Calculations on an AuI(001) [P4_2/ncm]/SiB3(100) [Imma] junction with r2SCAN+rVV10 with HSE06 band edges yield a valence band offset Ev(AuI) − Ev(SiB3) of 1.59 eV and a conduction band offset Ec(AuI) − Ec(SiB3) of 1.50 eV.